## monoclinic PtNi3Al4 in C2/m, no. 12, zinc substitutional on platinum, 1/4 substitution
DFT-PBEsol results
density of electronic states g(E) within roughly 0.4 eV on either side of the Fermi level: 0.349 states/eV per atom

## monoclinic Lu2LaYB16 in Pm, no. 6
DFT-PBEsol results
density of electronic states g(E) within roughly 0.4 eV on either side of the Fermi level: 0.116 states/eV per atom
LuLaB8–LuYB8 mixing energy (Pmc21 endmembers as reference): 1.842 meV atom⁻¹

## tetragonal dinickel boride in I4/mcm, no. 140
optB88-vdW results
density of electronic states g(E) within roughly 0.4 eV on either side of the Fermi level: 0.646 states/eV per atom

## Bi3Se4 in R-3m
PBE+D3(BJ) results
remark: doubtful
density of electronic states g(E) within roughly 0.4 eV on either side of the Fermi level: 0.351 states/eV per atom

## β-tungsten monoboride in Cmcm, no. 63, neutral boron-site vacancy, 28-atom supercell
DFT-r2SCAN results
density of electronic states g(E) within roughly 0.4 eV on either side of the Fermi level: 0.357 states/eV per atom

## monoclinic Zr2HfTiGe4Si4 in C2, no. 5
MS2 results
density of electronic states g(E) within roughly 0.4 eV on either side of the Fermi level: 0.337 states/eV per atom

## BaN2 in C2/c, Zr substituting for Ba, 25% Zr
LAK results
density of electronic states g(E) within roughly 0.4 eV on either side of the Fermi level: 0.474 states/eV per atom

## orthorhombic titanium monosilicide in Cmmm, no. 65
DFT-PBE results
density of electronic states g(E) within roughly 0.4 eV on either side of the Fermi level: 0.634 states/eV per atom

## C14 ZrOs2
r²SCAN+SOC results
density of electronic states g(E) within roughly 0.4 eV on either side of the Fermi level: 0.843 states/eV per atom

## rhombohedral Li2NbOsO6 in R3, no. 146
optB88-vdW results
remark: doubtful
density of electronic states g(E) within roughly 0.4 eV on either side of the Fermi level: 0.515 states/eV per atom

## cubic copper diselenide
DFT (LDA) results
density of electronic states g(E) within roughly 0.4 eV on either side of the Fermi level: 0.562 states/eV per atom

## Ru5GeSi4 in R-3m, Al substituting for Si (8-fold site), 8.33% Al
DFT-PBEsol results
density of electronic states g(E) within roughly 0.4 eV on either side of the Fermi level: 0.172 states/eV per atom